DFT results

| Compound | Symmetry | System | Theory | Remark | Result |
|---|---|---|---|---|---|
| monoclinic HfO$_{2}$ | P2$_{1}$/c | F at an interstitial site neighboring a Nb-for-Hf substitution, charge +1, spin 1/2, about C1 symmetry, nucleus: O with 1 F at 2.09 Å, 3 Hf at 2.18 to 2.23 Å and 1 O at 2.23 Å, with the most spin | r²SCAN on HSE06 geometries | in a test radical the isotropic part was over 25% off the all-electron value | Fermi contact hyperfine coupling a$_{iso}$ of ¹⁷O -105 MHz; ¹⁷O dipolar hyperfine coupling T (A∥ = a$_{iso}$ + 2T) -110 MHz |
| α-quartz SiO$_{2}$(10$\bar{1}$0) with 7.6 vicinal silanols per nm² | - | F atom (in F5W; bonded to W; accepting an H bond from O; one of 5 alike) of the adsorbed product of the step O-H* + WF6 → O-WF5* + HF, at a coverage of 0.76/nm² | PBEsol ΔSCF on r²SCAN+rVV10 geometries | its lab check passed, but had no case like this; the product may have lower forms | F 1s BE (vs. E$_{vac}$ of the adsorbate-free surface, one-point calibration to experiment) 692.04 eV |
| the reaction SiI4* → SiI3* + I* on Si/Ti-terminated Ti5Si3(0001) | - | - | harmonic transition-state theory on RPBE//rev-vdW-DF2 | the program warned about an electronic state; an earlier saddle may be higher; it probably has a faster way to split; no saddle, and the path may rise further | decadic logarithm of the forward rate coefficient in s⁻¹ at 200 °C 12.3; decadic logarithm of the forward rate coefficient in s⁻¹ at 300 °C 12.3; decadic logarithm of the forward rate coefficient in s⁻¹ at 400 °C 12.3; log₁₀(k_−1/s⁻¹), reverse step, per site with θ = 1 for each reacting adsorbate, T = 300 °C -13.5; log10 of the reaction probability per gas-surface collision at 300 °C 0.0 |
| Pb-alloyed BaTiO$_{3}$ perovskite with 6 Pb on the Ba sublattice per 8 formula units | - | single SQS, relaxed to zero stress | DFT-PBEsol | not checked against measurements | relative energy ΔE referenced to 0.25 perovskite BaTiO$_{3}$ and 0.75 perovskite PbTiO$_{3}$ 12.5 meV per formula unit |
| zircon-type ZrSiO$_{4}$ | - | P-for-Si substitution neighboring a N-for-O substitution, -1 charge state, S = 1/2, symmetry close to C1 | r²SCAN on HSE06 geometries | this charge is never the stable one | total net spin on nitrogen atoms 0.00 electrons; total net spin on oxygen atoms 0.19 electrons; total net spin on phosphorus atoms 0.01 electrons; total net spin on silicon atoms 0.02 electrons; total net spin on zirconium atoms 0.78 electrons |
| O-precovered Ir(111)-(2×2) (¼ ML, fcc hollows) after F uptake of 11.8 per nm² | - | surface unit cell of 1.02 nm² | r²SCAN+rVV10 | a rebuilt layer, which a real surface needn't reach; from a provisional projection; r2SCAN+rVV10's magnetism here may be an artefact | avg. ICOHP(Ir–O) before modification (intact back bonds, lifted surface Ir bound to 3 added F) -3.41 eV; ICOHP on the modified surface averaged over the intact backbonds to O neighbors of a raised surface Ir bearing 3 added F -4.40 eV |
| Zn on Hf's site near the interface of amorphous HfO2 on amorphous InGaZnO4 | - | 5.5 Å into the amorphous HfO2 from interface 2, at a site bonded to 7 O | DFT-r2SCAN | one site in one model; a metastable level in HSE06; involves a charge at which the stack's own anions bond to each other; the same calculation in HSE06 missed its lab check | trap energy E$_{T}$ − E$_{V}$ for the 0/-1 transition, with respect to the a-InGaZnO$_{4}$ valence band 1.05 eV |
| clean MgO(100) slab | - | C atom (bonded to 2 H, N and C; one of 4 alike) of intact adsorbed SiH2(NEt2)2, at a coverage of 0.57/nm² | r²SCAN ΔSCF on r²SCAN+rVV10 geometries | its lab check passed, but had no case like this | C 1s BE (vs. E$_{vac}$ of the adsorbate-free surface, one-point calibration to experiment) 289.94 eV |
| surface decomposition of AlH(CH$_{3}$)* to Al(CH$_{3}$)* + H* on the Al termination of NiAl(100) | - | - | optB88-vdW//rev-vdW-DF2 | this method puts whole depositions too far uphill | energy of reaction with all species adsorbed separately -0.31 eV |
| InGaZnO4 | P2/m | Ir on Ga's site, Ga and Zn ordered in rows, charge 0, spin 1, about Cs symmetry, nucleus: Ir with 5 O at 2.02 to 2.10 Å, part of the defect and with the most spin | DFT-HSE06 | - | ∫(ρ↑ − ρ↓) dV over the atom's Voronoi cell 1.442 electrons; s-orbital spin population in the atom's PAW sphere 0.098 electrons; atomic p spin population ρ$_{p}$ (PAW sphere) 0.022 electrons; atomic d spin population ρ$_{d}$ (PAW sphere) 1.308 electrons; f-projected spin magnetization within the atom's PAW sphere 0.001 electrons |
| hydroxylated α-Al$_{2}$O$_{3}$(0001) with 15.3 bridging OH/nm² | - | reaction O-H* + O-TaCl4* → (O)2TaCl3* + HCl (later ligand exchange; following O-H* + TaCl5 → O-TaCl4* + HCl; the grafted Ta is bonded to one O and two OH of the surface), surface cell area 1.37 nm² | r²SCAN+rVV10 | - | Bader net atomic charge on the reacting Ta atom, transition state 2.80 e; Bader net atomic charge on the reacting Cl atom, transition state -0.59 e |
| the aqueous cleavage of the Si-O bond of Si(OH)3-OH by HF | - | 6 further explicit waters, etchant at 1 mol/L, associative path | PBE0-D3(BJ)/SMD//B3LYP-D4 | this method missed its lab check; the change with temperature is unreliable | common logarithm of the transition-state theory (TST) rate per bond per second in 1 molar etchant at 80 °C 2.6 |
| ordered GeSe$_{0.75}$S$_{0.25}$ | P$\bar{1}$ | Nb-for-Ge substitution, ordered alloy, Wyckoff position 2i with 1 S and 2 Se neighbors at an average distance of 2.53 Å | DD-RSH-CAM | less sure for a partly filled d or f shell; a charge may not be stable | (+2/+1) double donor level above the valence band 0.02 eV; (+2/+1) double donor level below the conduction band 1.39 eV |
| H-covered AlN(0001) | - | reaction SiH2Cl2(g) + H* → SiH2Cl* + HCl(g) (exchange with a surface group; the molecule's Si atom gives one of its own H atoms to the leaving group, and takes the surface's) at a surface Al atom, H on three top atoms in four, 1.00 nm² cell | r²SCAN+rVV10 | not checked against measurements; other bonds change too | energy of reaction ΔE$_{r}$ (reactants and products both separated) -0.79 eV |
| ZrC | Fm-3m | Sc on Zr's site | RPBE on r²SCAN geometries | not checked against measurements | heat of solution of scandium (references: bulk Sc and bulk Zr) 0.99 eV |
| amorphous In-Ga oxide (In:Ga = 1:2) | - | O atom (neighbours Ga at 1.91 Å (which has 4 O), Ga at 1.96 Å (5 O), In at 2.15 Å (4 O); 5.92 Å from the defect) at an O vacancy holding one H (charge 0; as H on metal; the missing O was bonded to 3 Ga; nearest metals Ga at 1.6 Å, Ga at 2.2 Å, Ga at 2.6 Å, Ga at 2.8 Å and Ga at 3.1 Å) | LAK on r²SCAN geometries | a learned potential made the glass; this form is never the stable one in HSE06 | s-orbital spin population in the atom's PAW sphere 0.006 electrons; p-electron spin moment of the atom within its PAW sphere 0.071 electrons |
| H-terminated Ge(100)-(2×1) (one H per dimer atom) | - | Si atom (in C4H13N2Si; bonded to H and 2 N, and to Ge of the surface) of the adsorbed product of the step Ge-H* + SiH(NMe2)3 → Ge-SiH(NMe2)2* + HNMe2, at a coverage of 0.78/nm² | HSE06 ΔSCF on r²SCAN+rVV10 geometries | not checked against measurements; the product may have lower forms | core-level Si 2p3/2 binding-energy shift relative to Si bonded to H and 3 N in gaseous SiH(NMe2)3 -1.19 eV |
| amorphous multicomponent oxide with In, Ga and Zn cations in a mole ratio of 2:3:1 | - | O atom (bonded to 1 In, 2 Ga and 1 Zn; 3.61 Å from the defect) at interstitial H (charge -1; as a hydroxyl; nearest metals In at 2.3 Å, Ga at 2.5 Å, Ga at 2.6 Å, Ga at 2.7 Å and Zn at 3.0 Å) | HSE06 on r²SCAN geometries | such values missed their lab check; a learned potential made the glass; metals trap two of the electrons, and in HSE06 such forms are almost never as stable as charge +1; includes a lasting rearrangement of the glass | ¹⁷O NMR quadrupolar coupling parameter C_Q -2.64 MHz |
| amorphous gallium-zinc oxide (1:5 Ga:Zn) | - | Zn atom (bonded to 4 O at 1.92 to 1.98 Å), pristine, quenched model 4 | LAK on r²SCAN geometries | such values missed their lab check; a learned potential made the glass | ⁶⁷Zn quadrupole coupling C_Q (eQV_zz/h) -8.6 MHz |
| reaction Ru(hfac)2(CO)2(g) + 3 O2(g) + 10/3 NH3(g) → Ru(s) + 12 CO(g) + 5/3 N2(g) + 12 HF(g) | - | hfac: hexafluoroacetylacetonate | optB88-vdW//rev-vdW-DF2 | this method missed its lab check, putting depositions too far uphill | reaction energy without zero-point or thermal corrections -2.33 eV; ΔG$_{rxn}$ (200 °C, each gas at 1 bar) -17.36 eV; ΔG$_{rxn}$ (300 °C, each gas at 1 bar) -20.20 eV; ΔG$_{rxn}$ (400 °C, each gas at 1 bar) -23.04 eV |
| rutile TiO$_{2}$ | - | Al-for-Ti substitution, M$_{tot}$ = 2 μ_B at q = +1, M$_{tot}$ = 1 μ_B at q = 0 | DFT-HSE06 | the carrier changes its orbital on the way; depends on the cell's size; the host also self-traps holes; from an extrapolated curve; such barriers missed their lab check, and real ones can be far lower | classical h⁺ capture barrier (CCD curve crossing, q$_{initial}$ = 0) 0.18 eV; ΔE$_{b}$ for h⁺ capture (Marcus), initial charge state 0 0.18 eV |
| β-Si3N4(0001) with 6.0 NH2 and 6.0 NH per nm² | - | reaction N-SiH(NMe2)2* + NH2 → N-SiH(NMe2)(NMeCH2)* + NH3 (hydrogen abstraction by a radical; following N-H* + SiH(NMe2)3 → N-SiH(NMe2)2* + HNMe2; the grafted Si is bonded to one NH of the surface), 1.50 nm² cell | r²SCAN+rVV10 | - | saddle-point distance R(N···H) of the bond formed in the reaction 1.60 angstrom; TS bond length of the scissile C-H bond 1.18 angstrom |
| Cl out-diffusion at the Mo(111) surface | - | 1.9 Cl·nm⁻², most stable 2.15–4.3 Å subsurface site → most stable surface site | rev-vdW-DF2 | not checked against measurements; the saddle leads to a state with a displaced host atom; not the effective barrier, as the route passes a lower minimum that would trap the atom | E$_{TS}$ − E$_{IS}$ without zero-point energy 0.39 eV |
| interstitial H in amorphous In-Mg-Zn oxide (In:Mg:Zn = 3:1:2) | - | - | DD-PBE0 | a learned potential made the glass; not checked against measurements | RMS deviation of the transition level E(+1/-1) from its site average (only the hydride considered at q = -1) 0.25 eV |